## Pbca-ZrO2 (antipolar orthorhombic polymorph), εxx = εyy = +3% referred to the polar phase's (011) plane, this phase's own lowest-energy orientation
PBEsol results
remark: not checked against measurements
smallest of the three pseudocubic lattice parameters: 5.027 Å
intermediate axis length of the pseudocubic unit cell: 5.100 Å
longest pseudocubic lattice constant: 5.415 Å

## monoclinic Hf0.5Zr0.5O2, space group P21/c, with Al on 6.25% and P on 6.25% of cation sites, zero pressure, one Hf14Zr14Al2P2O64 SQS
LDA results
remark: not checked against measurements; a more distorted form of the stress-free monoclinic phase is lower
smallest of the three pseudocubic lattice parameters: 5.091 Å
intermediate axis length of the pseudocubic unit cell: 5.101 Å
longest pseudocubic lattice constant: 5.263 Å

## antipolar Pbca-ZrO2 with 12.5% of the host cations replaced by yttrium and 6.25% by tungsten, zero pressure, one Zr26Y4W2O64 SQS
PBEsol results
remark: not checked against measurements
smallest of the three pseudocubic lattice parameters: 5.050 Å
intermediate axis length of the pseudocubic unit cell: 5.097 Å
longest pseudocubic lattice constant: 5.264 Å

## antipolar o-Hf0.5Zr0.5O2 (Pbca) with 3.12% Sr cation substitution compensated by 1.56% vacancies on the O sublattice, lattice-matched to the polar phase's (111) plane under -2% biaxial strain, own minimum-energy orientation, cation disorder from a single Zr16Hf15SrO63 SQS
r2SCAN+rVV10 results
remark: not checked against measurements
smallest of the three pseudocubic lattice parameters: 4.991 Å
intermediate axis length of the pseudocubic unit cell: 5.061 Å
longest pseudocubic lattice constant: 5.215 Å